Computed values

HSE06 gives lithium on the zinc site (Li_{Zn}) in indium gallium zinc oxide [P2/m] (Ga and Zn ordered in rows, charge +1, spin 1, about C1 symmetry, nucleus: Ga with 5 O at 1.87 to 2.13 Å, 1.91 Å from the atom with the most spin) (remark: the isotropic part lacks core polarization) a principal value of A(⁶⁹Ga) closest to zero of -39.5 MHz, a gallium-69 hyperfine parameter along the principal axis of second-strongest coupling of -40.3 MHz and a ⁶⁹Ga principal hyperfine coupling constant (largest in magnitude) of -41.5 MHz.
HSE06 predicts that cobalt on the gallium site (Co_{Ga}) in wurtzite gallium mononitride [P63mc] (charge 0, spin 2, about Cs symmetry, nucleus: Ga with 4 N at 1.94 to 1.95 Å, 3.18 Å from the atom with the most spin, mean of 2 alike, the higher in isotropic coupling's size of 2 such) (remark: the isotropic part lacks core polarization) has a principal value of A(⁶⁹Ga) closest to zero of 4.18 MHz, a gallium-69 hyperfine parameter along the principal axis of second-strongest coupling of 5.17 MHz and a ⁶⁹Ga principal hyperfine coupling constant (largest in magnitude) of 8.75 MHz.
HSE06 gives a gallium vacancy (V_{Ga}) in β-gallium sesquioxide (charge +1, spin 1, on the Ga site with 4 O at a mean 1.84 Å, about C1 symmetry, nucleus: Ga with 6 O at 1.91 to 2.17 Å, 4.48 Å from the atom with the most spin) (remark: a lower, rearranged state exists; the state is in doubt; the isotropic part lacks core polarization) a principal value of A(⁶⁹Ga) closest to zero of -9.38 MHz, a gallium-69 hyperfine parameter along the principal axis of second-strongest coupling of -11.3 MHz and a ⁶⁹Ga principal hyperfine coupling constant (largest in magnitude) of -11.4 MHz.
HSE06 gives a phosphorus–gallium divacancy (V_{P}–V_{Ga}) in cubic gallium monophosphide (charge -3, spin 1/2, about Cs symmetry, nucleus: Ga with 4 P at 2.35 to 2.37 Å, 3.98 Å from the atom with the most spin) (remark: the isotropic part lacks core polarization) a principal value of A(⁶⁹Ga) closest to zero of 119 MHz, a gallium-69 hyperfine parameter along the principal axis of second-strongest coupling of 121 MHz and a ⁶⁹Ga principal hyperfine coupling constant (largest in magnitude) of 137 MHz.